Computed values

## Hf₂Si on a Si(111) substrate, with segregated Ir
r²SCAN with HSE06 band edges results
remark: this method failed its lab check
electron barrier: 0.66 eV
hole barrier: 0.45 eV

## tetragonal Nb₅Te₄(110) contact to tetragonal BaTiO₃(210)
r²SCAN+rVV10 with HSE06 band edges results
remark: this method failed a lab check: a barrier's change between two metals on one substrate
electron barrier: 0.11 eV
hole barrier: 3.18 eV

## TiNi on a β-Ga₂O₃(100) substrate
DFT (r2SCAN) results
interface energy: -3.02 J/m²

## F-43m AlAs(110) on P63/mmc InGaO3(11-20)
r²SCAN+rVV10 with HSE06 band edges results
valence offset (film less substrate): 2.83 eV
conduction offset (film less substrate): 1.51 eV

## trigonal La₂O₂S(011̄1) covered by B1 NdTe(100)
r²SCAN+rVV10 results
shortest distance across: 2.23 Å
interface dipole: 0.89 eV

## VPt on an AlGaN₂(0001̄) substrate
DFT (r2SCAN) results
interface energy: 0.98 J/m²

## P-3m1 HfTe2(0001) on R-3m ScAlCO(01-12)
r²SCAN+rVV10 results
remark: this method failed a lab check: work of separation
work of separation: 0.43 J/m²

## tetragonal BaTe₃(001) covered by cubic GaP(100)
r²SCAN+rVV10 results
work of separation: 1.63 J/m²
shortest distance across: 2.47 Å
interface dipole: 0.63 eV

## Ti₅Si₃ on a c-BN(001) substrate
r²SCAN with HSE06 band edges results
remark: this method failed its lab check
electron barrier: 2.86 eV
hole barrier: 2.92 eV

## cubic LiCl(100) with an orthorhombic Sr₂SnS₄(100) overlayer
r²SCAN+rVV10 with HSE06 band edges results
valence offset (film less substrate): 1.72 eV
conduction offset (film less substrate): -2.58 eV

## a-Zr₀.₉P₀.₁O₂.₀₅/Si
DFT (r2SCAN) results
remark: a learned potential made the glass; this method failed its lab check
insulator density: 4.773 g/cm³
insulator's optical permittivity: 4.103

## rhombohedral GeTe(112̄0) covered by B1 KF(100)
r²SCAN+rVV10 results
work of separation: 0.19 J/m²
shortest distance across: 3.48 Å
interface dipole: -0.47 eV

## tetragonal LaOF(101) covered by A15 W(111)
r²SCAN+rVV10 results
remark: this method failed a lab check: work of separation
work of separation: 2.15 J/m²

## Zr2Pd on Si(001)
DFT (r2SCAN) results
interface energy: -0.61 J/m²

## monoclinic GaTe(201̄) covered by orthorhombic NiSi(011)
r²SCAN+rVV10 results
shortest distance across: 2.62 Å
interface dipole: 0.71 eV

## orthorhombic Sr₂Nb₂O₇(010) with a β-ZrMo₂O₈(001) overlayer
r²SCAN+rVV10 with HSE06 band edges results
valence offset (film less substrate): -0.59 eV
conduction offset (film less substrate): -0.31 eV